Task: estimate the r2SCAN result for CrSrAs (space group P63/mmc).
Answer: mass per unit volume 4.74 g/cm³, energy above the lowest-energy combination of other phases 167 meV atom⁻¹, cohesive energy 3.41 eV/atom and density of states at the Fermi energy 0.14 per eV per atom

Q: What does r2SCAN give for GaTb3 (space group I-42m) (spin-unpolarized)?
A: The mass per unit volume is 8.04 g/cm³ and the density of states at the Fermi energy is 1.451 per eV per atom.

Task: estimate the r²SCAN+rVV10 result for LaCs3I6 (space group P42/m).
Answer: mass per unit volume 4.49 g/cm³, energy above the lowest-energy combination of other phases -17 meV atom⁻¹ and cohesive energy 3.34 eV/atom

Q: What does r²SCAN+U give for BiNiReO6 (space group P-1)?
A: The mass per unit volume is 6.63 g/cm³.

Q: What does r²SCAN+U give for K2FeF5 (space group C2/m)?
A: The mass per unit volume is 3.19 g/cm³ and the energy above the lowest-energy combination of other phases is -18 meV atom⁻¹.
Experimentally, K2FeF5 (orthorhombic, Pn2_1a, Pna21) has a density of 3.16 g/cm³ (measured density).

Task: estimate the r2SCAN result for Cr2B3 (space group Cmcm).
Answer: mass per unit volume 5.60 g/cm³
Experimentally, Cr2B3 (Cmcm) has a density of 5.6 g/cm³ (orthorhombic).

Q: What does r²SCAN+rVV10 give for CoMn2O5(OH) (space group P21)?
A: The mass per unit volume is 5.43 g/cm³, the energy above the lowest-energy combination of other phases is 22 meV atom⁻¹ and the cohesive energy is 4.87 eV/atom.

Q: What does r²SCAN+U give for ReMn2NiO6 (space group R3)?
A: The mass per unit volume is 6.88 g/cm³, the energy above the lowest-energy combination of other phases is 59 meV atom⁻¹ and the density of states at the Fermi energy is 0.29 per eV per atom.

Task: estimate the r²SCAN+U result for Co3NiMgO8 (space group R3m).
Answer: mass per unit volume 5.01 g/cm³ and energy above the lowest-energy combination of other phases 78 meV atom⁻¹

Q: What does r2SCAN give for Cd3Gd (space group P63/mmc)?
A: The mass per unit volume is 8.68 g/cm³, the energy above the lowest-energy combination of other phases is -10 meV atom⁻¹, the cohesive energy is 2.11 eV/atom and the density of states at the Fermi energy is 0.45 per eV per atom.

Q: What does r2SCAN give for Ni3AsP2 (space group Cmc21) (spin-unpolarized)?
A: The mass per unit volume is 6.70 g/cm³, the cohesive energy is 4.31 eV/atom and the density of states at the Fermi energy is 0.48 per eV per atom.

Q: What does r²SCAN+U give for rubidium hexafluorotitanate (space group P-3m1)?
A: The mass per unit volume is 3.83 g/cm³ and the energy above the lowest-energy combination of other phases is -67 meV atom⁻¹.
Experimentally, Rb2TiF6 (P-3m1) has a density of 3.6 g/cm³.

Q: What does r2SCAN give for half-Heusler ScPdSb (space group F-43m)?
A: The mass per unit volume is 7.11 g/cm³, the energy above the lowest-energy combination of other phases is -202 meV atom⁻¹ and the cohesive energy is 4.70 eV/atom.

Task: estimate the r2SCAN result for ReNbO4Cl4 (space group Cm).
Answer: mass per unit volume 3.71 g/cm³, energy above the lowest-energy combination of other phases -6 meV atom⁻¹ and cohesive energy 4.75 eV/atom

Task: estimate the r2SCAN result for YNi8BeSi4 (space group I4/mcm).
Answer: mass per unit volume 6.87 g/cm³, energy above the lowest-energy combination of other phases 10 meV atom⁻¹, cohesive energy 5.19 eV/atom and density of states at the Fermi energy 0.62 per eV per atom

Task: estimate the PBE result for SnCuLu (space group F-43m) (spin-unpolarized).
Answer: mass per unit volume 9.07 g/cm³, cohesive energy 4.16 eV/atom and density of states at the Fermi energy 0.16 per eV per atom